DFT results

## HfTi3O8 (space group C2/m), +3.6% shear strain between [001] and [010]
GGA-PBE results
hole mass (harmonic mean over directions): 2.976 m_e
energy relative to the unstrained cell: 5.043 meV/atom
shear stress: 4.011 GPa

## Sc3Al2N5 (space group #71), (001) biaxial strain, ε = +0.5%
GGA-PBEsol results
hole mass (harmonic mean over directions): 0.394 m_e
energy relative to the unstrained cell: 0.772 meV/atom
mean in-plane stress, positive in tension: 2.548 GPa

## MgZnO2 (space group #115), -2.4% equibiaxial strain in (110), other strain components zero
GGA-PBE results
hole mass (harmonic mean over directions): 0.836 m_e
energy relative to the unstrained cell: 12.62 meV/atom
mean in-plane stress, positive in tension: -6.912 GPa

## InAlP2 (space group #156), (11-20) biaxial strain, ε = -1%
GGA-PBEsol results
energy relative to the unstrained cell: 2.106 meV/atom
mean in-plane stress, positive in tension: -1.460 GPa